Calculated properties

LAK on r²SCAN geometries gives an In atom (bonded to 6 O; 2.78 Å from the defect) at interstitial H (charge +1; as a hydroxyl; nearest metals Zn at 2.2 Å, In at 2.6 Å, Ga at 2.7 Å, In at 2.8 Å and Ga at 2.9 Å) in amorphous InGaZnO4 (remark: such values missed their lab check, which had only other elements; a learned potential made the glass) a C_Q (e²qQ/h) of ¹¹⁵In of 106 MHz.